Calculated properties

Ac5Ge3 in P63/mcm by r2SCAN meta-GGA (remark: the magnetic order is undecided) => total magnetic moment per atom 0.08 μ_B/atom
CaPd4In3 in Im-3m by DFT (PBE) => total magnetic moment per atom 0.00 μ_B/atom